We ran r2SCAN with semicore states on an O atom (bonded to 2 Ga and 1 Zn at 1.82 to 1.97 Å) in amorphous indium gallium zinc oxide with an atomic ratio of In:Ga:Zn = 2:2:1 (no defects, quench #6) (remark: such values missed their lab check; a learned potential made the glass) and found that its ¹⁷O C_Q is 5.01 MHz.

We ran r2SCAN + Landauer transport on P replacing Si at a (011) twin boundary in NiSi (MnP-type) (number of solute atoms per unit GB area = 1.51 nm⁻²) (remark: this method missed its lab check on pure metals' clean boundaries; may not be converged) and found that its segregation-induced change in GB specific resistance is -0.040 fΩ m², its specific resistance is 1.80 fΩ m², its ⟨R⟩, average electron reflection probability is 50.3 % and its Landauer conductance per unit area is 0.2797 ×10¹⁵ S/m².

We ran LAK on r2SCAN geometries on a Ga atom (bonded to 4 O; to 5 O without the defect; 2.62 Å from the defect) at interstitial H (charge -1; as a hydroxyl; nearest metals Ga at 2.3 Å, Ga at 2.6 Å, Ga at 2.7 Å, In at 2.8 Å and Ga at 3.1 Å) in indium gallium oxide (amorphous, 1 In per 2 Ga) (remark: such values missed their lab check; a learned potential made the glass; metals trap two of the electrons, and in HSE06 such forms are almost never as stable as charge +1; includes a lasting rearrangement of the glass) and found that its ⁷¹Ga quadrupolar coupling constant C_Q is 33.8 MHz.

When a substitutional Ta impurity at the In site in indium antimonide-I is calculated with DD-RSH-CAM (remark: this method missed its lab check), the highest thermodynamically stable charge state is 1 e and the lower limit of the stable charge states is 0.00 e.

We ran HSE06 on r2SCAN geometries on a metal with a share of the trapped electrons at interstitial H (charge -1; with two electrons trapped on metals) in amorphous indium gallium zinc oxide with an atomic ratio of In:Ga:Zn = 1:1:4 (remark: such values missed their lab check; a learned potential made the glass; most sites may ionize in a larger cell; some sites include a lasting rearrangement of the glass; most sites are probably less stable than at charge +1) and found that its ⁶⁷Zn nuclear quadrupole coupling constant C_Q (mean absolute value, 9 sites with Zn in that position) is 19.9 MHz, its lowest absolute value of C_Q(⁶⁷Zn) across 9 Zn-occupied sites is 12.3 MHz, its greatest magnitude of C_Q = e²qQ/h for ⁶⁷Zn among 9 sites where the species is Zn is 31.9 MHz and its site-to-site variation in the absolute ⁶⁷Zn quadrupole coupling constant C_Q (1σ, 9 zinc sites) is 7.0 MHz.

When the gas-phase ion-pair formation e⁻ + Se(CF3)Cl → SeCl⁻ + CF3⁺ + e⁻ is calculated with PBE0-D3(BJ)//ωB97X-D3(BJ) (remark: not checked against measurements), the thermochemical reaction threshold ΔE(0 K) is 9.15 eV.

We ran PBEsol on rescaled r2SCAN geometries on RuAl in Pm-3m (remark: not checked against measurements) and found that its bulk ballistic G/A along [10-1] (T = 300 K) is 1.37 ×10¹⁵ S/m².

When CH3OH adsorbed on Ir(111) with an Cl precoverage of 7.8 nm⁻² (slab area 1.03 × 10⁻¹⁴ cm² per cell) is calculated with r2SCAN+rVV10//rev-vdW-DF2 (remark: the same calculation in rev-vdW-DF2 missed its lab check on clean surfaces; the layer rearranges into a higher form than its reference, and a lower one may exist; the search may have missed a lower arrangement of the layer), the energy of adsorption (negative = exothermic) is -0.82 eV and the change in adsorbate binding energy from the clean surface (positive = weakened, negative = strengthened) is 0.08 eV.

When gaseous Mo(acac)⁻ (quintet, anion of: (acetylacetonato)molybdenum) is calculated with PBE0-D3(BJ)//ωB97X-D3(BJ) (remark: the triplet is spin-contaminated, so the true gap may differ much; a ground state's spin is unsure), the ΔE(quintet → triplet) excluding zero-point energy is 0.20 eV.

When perovskite SrTiO3 with 2 Nb for Ti and 1 Sr vacancy in 4 formula units (lowest arrangement found, stress-free, space group C2, pseudocubic axes a ≤ b ≤ c, single domain at 0 K and fixed strain) is calculated with r2SCAN+rVV10 with PBEsol's Born charges and ε∞ (remark: this method missed its lab check; the cell is polar, so this may be a frozen ferroelectric's response; omits the quantum motion that keeps real SrTiO3 non-polar), the εr along a between E = −1 and +1 MV/cm is 207, the polarization change ΔP along a under an applied field of 1 MV/cm is 18.26 μC cm⁻² and the Wst (1 MV/cm, E ∥ a) is 6.04 J/cm³.

When RuO(HO2)(O2)(OH)(H2O)2 + H2O2 = RuO(HO2)2(O2)(H2O) + 2 H2O (aqueous) (ligand, in any protonation state: peroxide) is calculated with r2SCAN-D4/SMD//B3LYP-D4 with 12 explicit outer waters (remark: not checked against measurements, and ωB97M-V/SMD's mean absolute error on binding constants is 1.8 log units; a ligand is largely a radical, so the oxidation state is only formal; a structure keeps a stray imaginary mode), the log_10 K (25 °C) is 5.7.

When Mo diffusion via vacancies in pentatitanium trisilicide (Ti5Si3) in P6_3/mcm, no. 193 (substitutional on the Ti site, paired with V_Ti) is calculated with r2SCAN (remark: not checked against measurements), the solute–vacancy binding energy (positive = attractive) is 0.05 eV.

We ran r2SCAN+rVV10 on the reaction Al-O + H2O → Al-OH + H-O of one molecule with one Al-O bond in Al2O3 in the amorphous state (at one 1.83 Å bond picked for a low transition state and for a low product, with the attacked Al bonded to 5 O, and the leaving O to 3 Al at angles of 118° and 148° to the bond, before the molecule comes) (remark: a learned potential made the glass) and found that its Bader charge on the attacked Al atom is 2.51 e and its AIM charge on the departing oxygen atom is -1.66 e.

We ran dielectric-dependent r2SCAN hybrid on r2SCAN geometries on B substituting for Si at the 30° Shockley partial in silicon (Si) in Fd-3m, no. 227 (Burgers vector 1/6⟨112⟩, line along ⟨110⟩, glide plane (111), core structure: glide set, with its core atoms paired along the line, one defect per 15.4 Å of line) (remark: the same calculation in r2SCAN missed its lab check) and found that its binding energy to the dislocation in charge state -1 (positive = attractive) is 0.26 eV.

We ran PBE0-D3(BJ)//ωB97X-D3(BJ) on the gas-phase dissociation Ga(NH2)3 → Ga(NH2)2 + NH2 (remark: not checked against measurements) and found that its BDE(0 K) is 3.68 eV.

When the gas-phase dissociative electron attachment e⁻ + AlCl2(NMe2) → AlCl(NMe2)⁻ + Cl is calculated with B2GP-PLYP-D3(BJ)//ωB97X-D3(BJ) (remark: not checked against measurements), the thermochemical reaction threshold ΔE(0 K) is 3.40 eV.